Simulation summary

GaAsS3Se [P1, No. 1], neutral vacant arsenic site (Va_As), 36-atom cell, from the pure elements / MACE-MPA-0 (machine-learned potential) / formation energy 1.1 eV
CaCu2GaGe [Imm2, No. 44] / GGA-PBEsol / volume 17 Å³/atom
orthorhombic KCNS (010), 6.6 Å film / LDA (remark: doubtful: it includes the strain energy of another functional's geometry) / surface energy 0.2 J/m2
C40 chromium disilicide (0001) [P6_222, No. 180], 6.3 Å film / GGA-PBEsol / surface energy 2.2 J/m2
Heusler HfNi2Al [Fm-3m], Ga substituting for Hf, 1 in 8 / r²SCAN / density of states within about 0.4 eV of the Fermi level 0.584 states/eV per atom
WCoPt [Imm2], (010) surface, 9.2 Å film / PET-OMat-S (machine-learned potential) / surface energy 2.9 J/m2
Pb3SnS4 (010) [P2_1/m, No. 11], 4.1 Å film / HSEsol / electron affinity 3.1 eV
KBa2O6I [R-3, No. 148], calcium-on-potassium substitution (Ca_K), 1 in 4 / GGA-PBEsol / calculated widest gap near the Fermi level 2.340 eV / calculated gap between filled and empty levels 0.000 eV
Ta2MoGa [P4/mmm], (110) surface, 9.4 Å film / LDA (VWN) / density of states within about 0.2 eV of the Fermi level 0.751 states/eV per atom
HfPdAgIn (110) [F-43m, No. 216], 9.3 Å film / r²SCAN / work function 4.4 eV
FrAsH [C2/m] / GGA-PBEsol / bulk modulus 11 GPa
CaBi2SnO6 [R3, No. 146], neutral vacant oxygen site (Va_O) (3-fold site), 40-atom cell, from the pure elements / SevenNet-0 (machine-learned potential) / formation energy 3.6 eV
chromium thiophosphate [C2/m, No. 12], two-dimensional (2D) nanosheet, 2 layers / rev-vdW-DF2 / cleavage energy 0.3 J/m2
Sr2SiGeF2 [Cm, No. 8] / AM05 (remark: doubtful: it includes the strain energy of another functional's geometry) / energy of mixing from SrGeF and SrSiF in the R-3m structure 6.067 meV/atom
SrMnPdAs2 (100) [I-4m2, No. 119], 8.3 Å film / optB86b-vdW / magnetic moment 0.4 μB/atom
Ba2SrMgO [P4/mmm] / LDA / density of states within about 0.4 eV of the Fermi level 0.749 states/eV per atom
PtPdCu2 (110) [Fm-3m, No. 225], 8.4 Å film / PET-OMat-S (machine-learned potential) / surface energy 1.5 J/m2
Hf8CN4 [R-3m, No. 166], arsenic-on-nitrogen substitution (As_N) (site 2 of 2), 1 in 8 / r²SCAN / lattice constant a 6.520 Å / lattice constant c 15.94 Å / mean distance from the doped site to its 6 nearest neighbours 2.474 Å / change in volume per atom 4.493 %
Pd2InSb [P-6m2], Bi substituting for Sb, 1 in 8 / HSE / substitution energy 0.3 eV
RuCo4Rh4 [Cm, No. 8] / TM / magnetic moment 0.7 μB/atom
LiBrF4 [I-4], S substituting for Br, 12.5% S / HSE / calculated widest gap near the Fermi level 3.496 eV / calculated gap between filled and empty levels 3.496 eV / net spin moment of the cell 1 μB / largest spin moment on one atom 0.339 μB
WAl5 [P6_322, No. 182], antimony-on-tungsten substitution (Sb_W), 1 in 8 / optB88-vdW (remark: doubtful: it includes the strain energy of another functional's geometry) / substitution energy 3.9 eV
W4Ag [I4/m, No. 87], magnesium-on-silver substitution (Mg_Ag), 1 in 5 / PET-OMAD-S (machine-learned potential) / substitution energy -0.7 eV
zinc blende cadmium telluride, germanium-on-cadmium substitution (Ge_Cd), 1 in 16 / HSE / calculated widest gap near the Fermi level 1.299 eV / calculated gap between filled and empty levels 1.299 eV [experimental value: undoped CdTe (zincblende, F-43m): band gap = 1.43 eV (298 K)]